At the DFT-r2SCAN level, a (11-1)-oriented surface of LiGaSn₂Se₆ in Cc shows a surface energy of 0.19 J m-2.
At the DFT-r2SCAN level, a (10-10)-oriented surface of Al₂(CN₂)₃ in R-3c shows a surface energy of 0.66 J m-2.
According to DFT-r2SCAN, the (01-18) surface of NbV2C2 in R-3m has a surface energy of 2.28 J m-2.
According to DFT-r2SCAN, the (101) surface of AgZn2AlO4 in I-42m (remark: may be polar) has a surface energy of 1.29 J m-2.
At the DFT-r2SCAN level, a (332)-oriented surface of Sc₄S₃ in I-43d shows a surface energy of 1.19 J m-2.
According to r2SCAN+rVV10, a (100)-oriented surface of tin disulfide (SnS₂) in Fd-3m has a surface energy of 0.52 J m-2.
At the DFT-r2SCAN level, a (110)-oriented surface of MgCdZn₂O₄ in I-42m shows a surface energy of 1.16 J m-2.
At the r2SCAN+rVV10 level, the (111) surface of Cs2NaBiBr6 in Fm-3m shows a surface energy of 0.24 J m-2.
At the DFT-PBEsol level, a (01-15)-oriented surface of Y₂Zr₂N₃ in R-3m shows a surface energy of 1.28 J m-2.
According to DFT-r2SCAN, the (101) surface of Zr6Sn2O in P4/mnc has a surface energy of 1.36 J m-2.
At the r2SCAN+rVV10 level, the (0001) surface of Ag3SbTe3 in R-3 shows a surface energy of 0.35 J m-2.
At the r2SCAN+rVV10 level, a (112)-oriented surface of chlorotrifluoromethane (CClF₃) in Cmc2₁ shows a surface energy of 0.10 J m-2.
According to r2SCAN+rVV10, a (111)-oriented surface of AuSe₄S₂Br₂ in P-1 has a surface energy of 0.20 J m-2.
According to DFT-r2SCAN, a (20-21)-oriented surface of AuGaO₂ in P6₃/mmc (remark: may be polar) has a surface energy of 1.03 J m-2.
According to r2SCAN+rVV10, a (0001)-oriented surface of Y₂TeS₂ in P-3m1 has a surface energy of 0.54 J m-2.
According to DFT-r2SCAN, the (103) surface of Ba10Sb4O3 in I4/mmm has a surface energy of 0.44 J m-2.
According to DFT-r2SCAN, a (221)-oriented surface of pyrite-type germanium dioxide has a surface energy of 1.07 J m-2.
At the DFT-r2SCAN level, a (131)-oriented surface of lithium ruthenate (Li₂RuO₃) in C2/m shows a surface energy of 1.02 J m-2.
According to r2SCAN+rVV10, a (001)-oriented surface of Pb₂B₂O₅ in P1 has a surface energy of 0.79 J m-2.
At the r2SCAN+rVV10 level, a (11-2)-oriented surface of Hg₈Bi in P-1 shows a surface energy of 0.41 J m-2.
According to DFT-r2SCAN, a (001)-oriented surface of Sc₃ZrCu₂ in P4/mmm has a surface energy of 1.50 J m-2.
According to DFT-r2SCAN, a (0001)-oriented surface of MgAg₃In₃ in R3m has a surface energy of 0.50 J m-2.
At the DFT-r2SCAN level, a (201)-oriented surface of BaSr₄O₅ in C2/m shows a surface energy of 0.74 J m-2.
According to DFT-r2SCAN, a (0001)-oriented surface of RaAl(BO₃)F₂ in P-62c has a surface energy of 0.61 J m-2.
At the DFT-r2SCAN level, the (0001) surface of Li3TbP2 in P-3m1 (remark: may be polar) shows a surface energy of 0.94 J m-2.
At the DFT-r2SCAN level, a (110)-oriented surface of Cs₄RuO₅ in C2 shows a surface energy of 0.20 J m-2.
According to DFT-r2SCAN, a (21-31)-oriented surface of YAu₂Zn₃ in P6/mmm has a surface energy of 1.26 J m-2.
According to DFT-r2SCAN, a (103)-oriented surface of MnCo₅Al₄ in P4/mmm has a surface energy of 2.50 J m-2.
According to DFT-r2SCAN, the (121) surface of YFe5B2 in Immm has a surface energy of 2.32 J m-2.
According to DFT-r2SCAN, a (10-10)-oriented surface of BaSi₄O₉ in P321 has a surface energy of 2.96 J m-2.
According to DFT-r2SCAN, a (112)-oriented surface of PbPr₂Se₄ in I-42d has a surface energy of 0.50 J m-2.
According to DFT-r2SCAN, a (112)-oriented surface of Mo₅Ge₃ in I4/mcm has a surface energy of 1.81 J m-2.